Computed values

2H-WS$_{2}$, -4.5% uniaxial strain parallel to [1$\bar{1}$00] / PET-OMAD-S+D3(BJ) (machine-learned potential) / energy relative to the unstrained cell 27.97 meV/atom / uniaxial stress, positive in tension -12.40 GPa
Hg$_{3}$In$_{3}$As$_{2}$PSe$_{3}$ (space group Cm), +1.5% biaxial strain parallel to (010) / PET-MAD-S 1.6 (machine-learned potential) / energy relative to the unstrained cell 4.038 meV/atom / mean in-plane stress, positive in tension 1.444 GPa
LaLiSTe (space group R-3m), -0.75% biaxial strain in the (10-10) plane / r2SCAN / energy relative to the unstrained cell 0.668 meV/atom / mean in-plane stress, positive in tension -0.515 GPa
HfPtPdCu (space group I$\bar{4}$m2), +2.4% biaxial strain parallel to (001) / rMS-RPBEl (remark: doubtful) / energy relative to the unstrained cell 12.70 meV/atom